DFT results

Within r2SCAN+rVV10, monoclinic Eu2GeSe4 (P21/m) is found to have a valence band edge splitting ΔEv between spin channels of 1.52 eV and an opposite-spin conduction band edge above the CBM of 0.04 eV.
Within r2SCAN, rhombohedral Ca2RuZn3 (R-3m) is found to have a modulus of rigidity (G) of 32.7 GPa, a Young's modulus of elasticity of 85.9 GPa, a Poisson ratio (ν) of 0.31, a density of 5.62 g/cc, a bulk modulus under hydrostatic loading of 75.5 GPa and a universal anisotropic index of 0.68.
Within r2SCAN, tetragonal La2Hf2O5Se2 (I4/mmm) is found to have a K0 of 113 GPa.
Within r2SCAN+U, triclinic Fe2HfSnO6 (P1) is found to have a net spin moment of 0.00 μB per atom.
rhombohedral Ca2MnRh3 (R-3m) was studied in r2SCAN, where its net spin moment equals 0.00 μB per atom.
orthorhombic Sc3AsSe2 (Immm) was studied in r2SCAN, where its PDOS(EF) of scandium 3d orbitals per eV per atom of Sc equals 0.86, its PDOS(EF) of arsenic 4s orbitals per eV per atom of As equals 0.003, its PDOS(EF) of arsenic 4p orbitals per eV per atom of As equals 0.059 and its PDOS(EF) of selenium 4p orbitals per eV per atom of Se equals 0.062.
tetragonal Ca4ZrPd5 (P4/mmm) was studied in r2SCAN, where its cell volume per atom equals 21.1 Å³/atom.
Within r2SCAN shifted to the HSE06 gap, Zr2ON2 (P1) is found to have a principal refractive index at 589 nm (42° from a) of 2.67, a n(589 nm) at 32° from the b axis of 2.69 and a refractive index at 589 nm at 45° to the c axis of 2.71.
tetragonal Mn3Co4Ge (I4/mmm) was studied in r2SCAN, where its K0 equals 206 GPa.
orthorhombic NiAu3Zn (Cmcm) was studied in r2SCAN, where its DOS at EF with SOC equals 0.44 per eV per atom.
Ag5Al6 (C2/m) was studied in r2SCAN, where its occupation n_4d per Ag atom equals 9.8, its occupied Ag 4d band centre relative to EF equals -5.56 eV, its occupation n_3p per Al atom equals 2.3 and its occupied Al 3p band centre relative to EF equals -4.21 eV.
Within r2SCAN+rVV10, rhombohedral CdZnTeSe (R3m) is found to have an EFG tensor eigenvalue Vzz for Te of 1.20 ×10²¹ V/m², an EFG asymmetry parameter η at the Te site of 0.00, an EFG tensor eigenvalue Vzz for Se of 0.37 ×10²¹ V/m² and an EFG asymmetry parameter η at the Se site of 0.00.